In₅BAs₆ (Pm) by r2SCAN => smallest first-neighbour distance of indium 2.570 Å, distance from indium to the furthest atom in its first coordination sphere 2.755 Å
ZnInGeAs₃ (Cm) by r2SCAN => smallest first-neighbour distance of indium 2.619 Å, distance from indium to the furthest atom in its first coordination sphere 2.660 Å
In2Se5 (Cc) by r²SCAN+D3(BJ) => smallest first-neighbour distance of indium 2.546 Å, distance from indium to the furthest atom in its first coordination sphere 2.738 Å
In₄CuO₇ (C2/m) by r2SCAN => smallest first-neighbour distance of indium 2.050 Å, distance from indium to the furthest atom in its first coordination sphere 2.461 Å